Computed values

Hf-site Zn near the a-HfO2/a-In3GaZn2O8 interface (layer: amorphous In3GaZn2O8, distance from interface 1: 0.1 Å, bonded atoms: 6 O) was studied in HSE06 hybrid DFT (remark: one site in one model; this method missed its lab check), where its isotropic O-17 hyperfine coupling constant of the atom with the largest spin density, charge state -1 equals -61.3 MHz.
Within HSE06 hybrid DFT, O interstitial near the amorphous Al2O3/amorphous InGaZn4O7 interface (depth of 5.1 Å in amorphous Al2O3 from interface 1, 3 Al neighbor(s) in charge state 0, 3 Al neighbor(s) in charge state -2) (remark: one site in one model; the defect moves or rebonds away from this site; this method missed its lab check) is found to have an isotropic O-17 hyperfine coupling constant of the atom with the largest spin density, charge state -1 of -36.8 MHz.
Within HSE06 hybrid DFT, O interstitial near the amorphous ZrO2/amorphous Al2O3 interface (within amorphous ZrO2, 3.2 Å off interface 2, attached to 2 O in charge state q = +2, to 3 Zr in charge state q = -2) (remark: one site in one model; the defect moves or rebonds away from this site; its depth differs with its charge; this method missed its lab check) is found to have an isotropic O-17 hyperfine coupling constant of the atom with the largest spin density, charge state -1 of -45.1 MHz.